Computed values

F in place of one Al atom 2.8 Å below the Al-terminated RuAl(100) surface | r²SCAN+rVV10 on rescaled rev-vdW-DF2 geometries (remark: the same calculation in rev-vdW-DF2 missed its lab check on pure metals) | substitution energy of F for Al (F referenced to gas-phase HF minus ½ H2, Al to solid Al): 5.79 eV | energy of the impurity at this site relative to the same kind of site 5.8 Å deep (negative means more stable here): -0.21 eV
(111) surface of cubic bixbyite In2O3, initially clean, following adsorption of 6.8 HF nm⁻², surface unit cell of 1.78 nm² | r²SCAN+rVV10 (remark: a rebuilt layer, which a real surface needn't reach) | ΔE_vac vs. the unmodified surface (referenced to the potential deep in the slab): 0.04 eV
amorphous In-Ga-Zn oxide (In:Ga:Zn = 4:2:3), Zn atom (bonded to 5 O; 2.53 Å from the defect) at interstitial H (charge -1; as a hydroxyl; nearest metals In at 2.3 Å, In at 2.5 Å, Zn at 2.5 Å, In at 2.6 Å and In at 2.8 Å) | r2SCAN meta-GGA (remark: such values missed their lab check; a learned potential made the glass; metals trap two of the electrons, and in HSE06 such forms are almost never as stable as charge +1) | electric quadrupole interaction constant C_Q(⁶⁷Zn): -13.8 MHz | EFG asymmetry parameter η: 0.25
a-SiO2 with a surface OH coverage of 4.1 per nm², reaction [C2H3O2]* + MoO2Br2 → Br* + [C2H3O2]MoO2Br at a full inhibitor layer of acetic acid (bound by AcOH + OH* → C2H3O2* + H2O; 3.4 per nm²), 1.45 nm² surface unit cell | r²SCAN+rVV10 (remark: an unconfirmed saddle; one patch of a glass that a learned potential made; the slab has a lower form) | reacting Mo-O distance at the transition state: 2.54 Å | reacting Br-Si distance at the transition state: 2.91 Å | reacting Mo-Br distance at the transition state: 2.61 Å | reacting O-Si distance at the transition state: 2.02 Å
bare Mo(110), MoO2Cl2 adsorbed on a full inhibitor layer of 1,2,4-triazole (bound by triazole → C2H3N3*; 2.6 per nm²), 1.54 nm² cell | transition-state theory on r²SCAN+rVV10 (remark: not checked against measurements; with estimated vibrations) | Arrhenius parameter E_a of molecular desorption at 400 °C: 2.70 eV | log10 of the pre-exponential factor for molecular desorption in s⁻¹ at 400 °C: 18.2 | base-10 logarithm of the rate constant for desorption of the intact molecule in s⁻¹ at 250 °C: -7.9 | base-10 logarithm of the rate constant for desorption of the intact molecule in s⁻¹ at 400 °C: -2.1 | base-10 logarithm of the rate constant for desorption of the intact molecule in s⁻¹ at 550 °C: 1.6
vacant Si site near the SiO2/Si(001) interface (structural model 3), 3.3 Å into the Si from interface 2, at a site bonded to 4 Si | TASK (remark: one site in one model; one charge is only metastable; a nearby site is lower; a lower state of another sort isn't counted; includes a wider rearrangement of the stack; the defect moves or rebonds away from this site; the same calculation in HSE06 missed its lab check) | (0/-1) charge transition level above the Si VBM: 1.08 eV
a-GeS2, reaction Ge-S + HF → Ge-F + H-S of one molecule with one Ge-S bond, for cleavage of one 2.35 Å bond selected for a low transition-state energy, where the attacked Ge has 2 S neighbors and the departing S has 2 Ge neighbors, with an Ge–S–Ge angle of 83° | transition-state theory on r²SCAN+rVV10 (remark: not checked against measurements; a learned potential made the glass; the attacked bond doesn't fully break; no tunnelling or back reaction) | log10(A/s⁻¹) at 900 °C (ZPE term included in A): 13.0
β-Si3N4 (P63/m), C on Si's site next to C on Si's site, charge +1, Cs symmetry, local vibrational mode: the 5th highest of 5, mainly a stretch of N-C, in a phonon gap | r2SCAN meta-GGA (remark: its lab check passed, but had no case like this; may lie within the host's longitudinal optical band) | Δω_harm (¹²C→¹³C at both defect C atoms): -6.4 cm^-1
alpha-Al2O3 (R-3c, rhombohedral), substitutional germanium on the aluminum site (GeAl), charge 0, spin 1/2, about C3 symmetry, nucleus: Al with 6 O at 1.84 to 1.99 Å, 3.46 Å from the atom with the most spin, mean of 3 alike | r²SCAN on HSE06 geometries (remark: this charge is never the stable one; the isotropic part lacks core polarization) | isotropic ²⁷Al HFCC: 3.32 MHz | axial hyperfine coupling constant b of ²⁷Al with A∥ = a + 2b: 0.71 MHz
gas-phase dissociative ionization e⁻ + Co(acac)2 → Co(acac) + acac⁺ (rearranged) + 2 e⁻, acac: acetylacetonato | PBE0-D3(BJ)//ωB97X-D3(BJ) (remark: not checked against measurements) | minimum energy thermochemically required for the reaction at 0 K: 12.97 eV
Ti substituting for Al at the Σ5 (210)[001] symmetric tilt grain boundary in L12 Al3Sc, 0.89 solute atoms per nm² | r2SCAN meta-GGA (remark: the functionals differ on the solute's moment) | m_Ti, magnetic moment of the Ti solute: 1.16 Bohr magnetons
P63mc 4H-SiC with 2.78% Ga occupancy of the Si sublattice (1.3×10²¹ cm⁻³), ordered array of neutral impurities on hexagonal (h) sites, 4 nearest-neighbor C, pure host's r2SCAN lattice, local symmetry 3m, spin-orbit coupling neglected | r2SCAN meta-GGA (remark: the same calculation in HSE06 missed its lab check; another form is close in energy, and other methods may prefer it) | theoretical change in E_g with doping (host-like valence edge to host-like conduction edge): -0.061 eV
P21/c ZrO2, epitaxially strained to the (111) plane of the polar phase at -3% biaxial strain, in its own lowest-energy orientation | r²SCAN+rVV10 (remark: not checked against measurements) | pseudocubic lattice parameter, shortest axis: 5.106 Å | intermediate pseudocubic lattice parameter: 5.124 Å | long-axis lattice parameter of the pseudocubic cell: 5.261 Å
loss of one H atom from adsorbed CH3NC to the Co(0001) surface, leaving CH2NC* and H* | harmonic transition-state theory on RPBE//rev-vdW-DF2 | log10 k_f(200 °C) in s⁻¹: -2.6 | log10 k_f(300 °C) in s⁻¹: -0.2 | log10 k_f(400 °C) in s⁻¹: 1.5 | log10 of the reverse rate coefficient in s⁻¹ per surface site at 300 °C, for unit coverages of the reacting species: 5.7
a-TiO2 with a surface OH coverage of 4.1 per nm², reaction O-H* + MoCl5 → O-MoCl4* + HCl at a full inhibitor layer of trimethoxy(propyl)silane (bound by Si(nPr)(OMe)3 + H* → SiC5H13O2* + CH4O; 2.0 per nm²), less one molecule per cell,, cell footprint 1.46 nm², gas pressure set to 10 Pa | transition-state theory on rev-vdW-DF2//r²SCAN+rVV10 (remark: not checked against measurements; one patch of a glass that a learned potential made; with estimated vibrations) | log10(r_net / s⁻¹) per site at 250 °C, competing reactions neglected: 1.4 | log10(r_net / s⁻¹) per site at 400 °C, competing reactions neglected: 0.9 | log10(r_net / s⁻¹) per site at 550 °C, competing reactions neglected: 0.6
K4P3 (Cmcm, orthorhombic), r2SCAN-optimized geometry with lattice parameters a < b < c | DFT (PBEsol) (remark: without dispersion, so weakly bound layers or chains may lie too far apart) | G/A (ballistic) across (001): 0.0618 ×10¹⁵ S/m² | G/A (ballistic) across (100): 0.184 ×10¹⁵ S/m² | G/A (ballistic) across (010): 0.0225 ×10¹⁵ S/m² | G/A (ballistic) across (110): 0.168 ×10¹⁵ S/m² | G/A (ballistic) across (101): 0.174 ×10¹⁵ S/m² | G/A (ballistic) across (011): 0.0403 ×10¹⁵ S/m²